{"compound": "CaWO4(001) (I4_1/a)/Bi2Te2Se(0001) (R-3m) heterojunction", "method": "r²SCAN+rVV10 with HSE06 band edges", "remark": "this method missed its lab check", "CBO (CaWO4 − Bi2Te2Se) [eV]": 2.37}
{"compound": "hexagonal antiperovskite Ba3SbN", "system": "Ba_{i} defect", "method": "r²SCAN+rVV10 with HSE06 band edges", "E(2+/+) - E_VBM [eV]": 0.80, "E_CBM - E(2+/+) [eV]": 0.63}
{"compound": "trigonal Ba3 Fe2 O8 Y1", "space_group": "P-3m1", "method": "HSE06", "calculated band gap Eg [eV]": 0.18}
{"compound": "tetragonal Co4 Ni15 W1", "space_group": "P4/mmm", "method": "r2SCAN", "average Bader volume of W [Å3]": 13.0, "average Bader volume of Co [Å3]": 10.5, "average Bader volume of Ni [Å3]": 10.8}